huanzalaite (MgWO4), +0.5% biaxial strain in the (001) plane
functional: r2SCAN+rVV10
mean electron mass: 2.20 m_e

Mg2SiGeO6 [P1], -0.75% uniaxial strain along [001]
functional: r2SCAN
mean electron mass: 0.44 m_e

tetragonal GeBr4 [I-42m], at 6 GPa
functional: HSE06+D3
mean electron mass: 0.63 m_e

orthorhombic In2Al3As4Sb [Imm2], on the lattice of Ga2Al3As4Sb
functional: PBEsol
mean electron mass: 0.20 m_e

Ba2SnSe2S2 [P21/m]
functional: PBEsol
remark: doubtful
mean electron mass: 0.33 m_e

tetragonal Ba3ZnP2O [P4/mmm], at 3 GPa
functional: r2SCAN
remark: doubtful
mean electron mass: 0.45 m_e

Tl2SnCl6 [Fm-3m], +1.5% biaxial strain in the (001) plane
functional: WC
mean electron mass: 0.44 m_e

tetragonal CS2 [P42/mnm], at 1 GPa
functional: mBJ
mean electron mass: 1.36 m_e

rhombohedral Ga3Al2P4As [R3m], on the lattice of In3Al2P4As
functional: PBEsol
mean electron mass: 0.06 m_e

rhombohedral Mg2HgZn2Se5 [R3m]
functional: AK13
mean electron mass: 0.27 m_e

trigonal BaPb2Te3 [P-3m1]
functional: SCAN+rVV10
mean electron mass: 0.19 m_e

tetragonal Sr2TeSe2 [I4/mmm]
functional: LAK
mean electron mass: 0.34 m_e